| Crystal | System | Functional | Remark | Activation energy of the reaction from the adsorbed state, from the local Arrhenius slope at 250 °C [eV] | log10[k(250 °C)/s⁻¹] for the adsorbed precursor state reacting |
|---|---|---|---|---|---|
| bare (110) face of molybdenum | reaction C6H17N2Si* + H2O → SiMe2(NMe2)2 + OH* at a full inhibitor layer of bis(dimethylamino)dimethylsilane (bound by SiMe2(NMe2)2 → SiC6H17N2* + ½ H2; 2.0 per nm²), cell footprint 1.54 nm², gas pressure set to 10 Pa | transition-state theory on optB88-vdW//r2SCAN+rVV10 | r2SCAN+rVV10 missed its lab check on layers' densities and losses; includes a rearrangement of the surface | 0.46 | 8.8 |